Simulation summary

We ran DFT-HSE06 on MnNiZn2 (I4/mmm, No. 139) (at p = 3 GPa) (remark: doubtful: it relaxed to a cell whose proportions differ from the given one's by over 8%) and found that its theoretical band gap is 0.0 eV.

When LaRuSi2 (Cmcm, No. 63) is calculated with DFT-PBEsol, the volume is 19 Å³ per atom.

We ran PET-OMAD-S (machine-learned potential) on Al2CaTe4 (I422, No. 97) and found that its elastic constant C44 is 20.31 GPa and its Poisson's ratio (Hill average) is 0.269.

When Te2SeSO8 (Cm) (-0.8% uniaxial strain along [100]) is calculated with DFT-HSE06, the theoretical smallest direct gap is 4.447 eV, the energy relative to the unstrained cell is 0.398 meV/atom and the uniaxial stress, positive in tension is -0.617 GPa.

We ran HLE17 on C13H16Ru (P212121) (at 4 GPa) and found that its theoretical band gap is 3.3 eV.

When SSnTe (P2_1/m, No. 11) is calculated with DFT (LDA), the density of states within about 0.2 eV of the Fermi level is 0.317 states/eV per atom and the energy relative to the P2/m structure is -22.58 meV/atom.

We ran DFT-r2SCAN on As2Ba3OZn (P4/mmm, No. 123) and found that its volume is 33 Å³ per atom.

When γ-MnS (P63mc) is calculated with mBEEF (remark: not the ground state), the net moment is 2.5 μB per atom.

When Cu2LuO2ScSe2 (P4mm, No. 99) (-4.5% uniaxial strain parallel to [110]) is calculated with RS-DDH, the onset of strong absorption (10 per μm) is 2.768 eV, the reflectance at 589 nm is 26.04 %, the refractive index at 589 nm is 3.084, the extinction coefficient at 589 nm is 0.004, the refractive index at 193 nm is 2.908 and the extinction coefficient at 193 nm is 1.674.

We ran DFT-r2SCAN on Fe4GaSc5 (P4/mmm, No. 123) and found that its net moment is 0.6 μB per atom.

We ran MS2 on Br2FHSr2 (P-4m2, No. 115) and found that its volume is 22 Å³ per atom.

When Al4CoPtRh2 (R-3m, No. 166) ((0001) plane strained biaxially by +2%) is calculated with DFT-HSE06, the density of states within about 0.2 eV of the Fermi level is 0.154 states/eV per atom, the spin polarisation near the Fermi level is 26.19 % and the largest spin moment on one atom is 1.698 μB.